Ti3AuN (space group Pm-3m), +3% biaxial strain in the (001) plane
functional: r2SCAN
remark: without LO-TO splitting
highest zone-center phonon: 691 cm-1

HSbS2 (space group C2/m), biaxial ε_∥ = +1.6%, (010) plane
functional: HSE06+D3(BJ)
calculated band gap: 1.91 eV

TaHfCN (space group R3m)
functional: HISS
calculated band gap: 0.00 eV

Hf3Au2 (space group I4/mmm)
functional: PBEsol
elastic constant C33: 175.9 GPa
elastic constant C44: 90.05 GPa
Poisson's ratio (Hill average): 0.314
longitudinal speed of sound in a polycrystal: 3.688 km/s
transverse speed of sound in a polycrystal: 1.922 km/s
elastic Debye temperature: 238.2 K

foordite (SnNb2O6), under uniaxial strain of -3.6% in the [100] direction, other dimensions fixed
functional: r2SCAN
mean distance to the nearest neighbour: 1.902 Å
shortest distance from O to its first shell of neighbours: 1.833 Å
longest distance from O to its first shell of neighbours: 2.222 Å

Ni2Ga2Sn (space group P-3m1), -4.5% biaxial strain in the (0001) plane
functional: r2SCAN
remark: without LO-TO splitting
highest zone-center phonon: 260 cm-1

Ti3Ag2NiGaAl2 (space group Amm2)
functional: BLYP
remark: doubtful: it includes the strain energy of another functional's geometry
formation energy: -0.23 eV/atom

Mo (space group Im-3m), under uniaxial strain of +1% in the [110] direction, other dimensions fixed
functional: PBEsol
electron-phonon coupling constant λ: 0.432
electrons' mean free path at 300 K: 12.47 nm
experimental value: unstrained Mo (bcc, Im-3m): electron–phonon coupling constant 0.41

Ni2Al3 (space group P63/mmc)
functional: PBEsol
bulk modulus: 124 GPa

SrIn2O4 (space group P21/m)
functional: AM05
formation energy: -2.06 eV/atom

Cd4ZnSeTe4 (space group I-4m2), biaxial ε_∥ = -0.75%, (001) plane
functional: r2SCAN+SOC
calculated smallest direct gap: 0.830 eV

CsRbV2N4 (space group F-43m), +1% strain applied along the [110] axis
functional: HSE06
lowest optical phonon at the zone centre (negative if imaginary): 74.39 cm⁻¹